Computed values

MACE-MPA-0 (machine-learned potential) gives Cs2PdI6 in Fm-3m (+2% uniaxial strain along [110]) a strain energy per atom of 0.349 meV per atom and a uniaxial stress (+ tensile, − compressive) of 0.123 GPa.

DFT-LDA gives HfSn2GeO8 in Pmmm a hole conductivity effective mass (directional harmonic mean) of 1.736 m_0.

GGA-PBE predicts that ordered W0.5Mo0.5O3 in P4/nmm (+1% biaxial strain in the (001) plane) has an atomic volume of 15 Å^3/atom.

MACE-MPA-0+D3(BJ) (machine-learned potential) predicts that wurtzite CdS in P63mc (+6.75% shear strain between [11-20] and [0001]) has a strain energy per atom of 3.706 meV per atom and a shear stress component of 0.713 GPa.

DFT-LDA gives ordered W0.5Mo0.5Se1.5Te0.5 in P3m1 (-2.25% uniaxial strain along [1-100]) a strain energy per atom of 6.350 meV per atom and a uniaxial stress (+ tensile, − compressive) of -4.332 GPa.

DFT-LDA gives palladium in Fm-3m a density of states within about 0.2 eV of the Fermi energy of 2.121 states/eV per atom and a Fermi velocity averaged over the Fermi surface of 2.971 10⁵ m/s.

r²SCAN predicts that YInAlGaO6 in R3 (-0.5% biaxial strain in the (0001) plane) has a strain perpendicular to the (0001) plane of 0.428 %.

PW91 predicts that K2ReCl3Br3 in R3m has a magnetic moment of 0.3 Bohr magnetons per atom.